Computed values

* ScGe2TaS6 in Fm-3m: PBE crystallographic density D_x 4.085 g cm⁻³, average nearest-neighbor distance 2.608 Å, cell parameter a 9.712 Å, average distance from the Ge site to its 12 nearest neighbors 3.434 Å
* SnS2 in Fd-3m, -1% uniaxial strain along [110]: r²SCAN crystallographic density D_x 4.298 g cm⁻³, average nearest-neighbor distance 2.572 Å, min. S–1NN distance 2.569 Å, longest S bond length in the first coordination shell 2.582 Å, average transverse strain 0.217 % [experimental value: unstrained SnS2 (hexagonal, P-3m1): density = 4.5 g/cm³]
* CsTlI2 in P-3m1: PBE crystallographic density D_x 4.675 g cm⁻³, average nearest-neighbor distance 3.685 Å, cell parameter a 5.185 Å, c-axis length 9.019 Å, average distance from the I site to its 6 nearest neighbors 3.752 Å
* B2 PtAl in Pm-3m: PBE crystallographic density D_x 12.46 g cm⁻³, average nearest-neighbor distance 2.679 Å, cell parameter a 3.093 Å, average distance from the Pt site to its 8 nearest neighbors 2.679 Å [experimental value: PtAl (P213): density = 12.8 g/cm³ (X-ray)]
* TaNb3P4 in P1, P1 order with 38% unlike pairs: PBE crystallographic density D_x 7.595 g cm⁻³, average nearest-neighbor distance 2.538 Å, cell parameter a 6.183 Å, unit-cell edge length b 6.683 Å, c-axis length 7.471 Å
* LaLuAl2O6 in Fm-3m: PBEsol crystallographic density D_x 7.497 g cm⁻³, average nearest-neighbor distance 2.013 Å, cell parameter a 7.435 Å, average distance from the Lu site to its 12 nearest neighbors 2.629 Å
* WTa3SSe7 in P3m1: rev-vdW-DF2 crystallographic density D_x 8.463 g cm⁻³, average nearest-neighbor distance 2.569 Å, cell parameter a 3.395 Å, c-axis length 25.79 Å, average distance from the Ta site to its 6 nearest neighbors 2.578 Å
* Cr3RuCN3 in P3m1: PBEsol crystallographic density D_x 7.724 g cm⁻³, average nearest-neighbor distance 1.985 Å, cell parameter a 2.711 Å, c-axis length 10.51 Å, average distance from the Cr site to its 6 nearest neighbors 2.003 Å
* PbLaNi2S6 in Fm-3m: PBEsol crystallographic density D_x 6.006 g cm⁻³, average nearest-neighbor distance 2.432 Å, cell parameter a 8.985 Å, average distance from the Pb site to its 12 nearest neighbors 3.177 Å
* InBNBi in Cm: PBE+D3(BJ) crystallographic density D_x 7.642 g cm⁻³, average nearest-neighbor distance 1.836 Å, cell parameter a 4.551 Å, unit-cell edge length b 5.650 Å, c-axis length 6.257 Å, β (conventional cell) 109.7 °
* InGaTe2 in P-6m2: PBE+D3(BJ) crystallographic density D_x 5.614 g cm⁻³, average nearest-neighbor distance 2.694 Å, cell parameter a 4.199 Å, c-axis length 17.04 Å, average distance from the Te site to its 3 nearest neighbors 2.774 Å
* Sr2AlNbO6 in P4/mmm: PBE crystallographic density D_x 5.268 g cm⁻³, average nearest-neighbor distance 2.101 Å, cell parameter a 3.957 Å, c-axis length 7.874 Å, average distance from the Al site to its 6 nearest neighbors 1.977 Å